DFT results

tetragonal Re2Al (space group I4/mmm, no. 139), 0.2 at.% Re-rich
functional: PBEsol + dilute-defect thermodynamics
remark: the same calculation in r2SCAN missed its lab check on diffusion in compounds; the path's top is no true saddle, so the barrier is a little low
c-axis effective activation energy for diffusion mediated by Re vacancies at 300 °C, E_f + E_m: 6.92 eV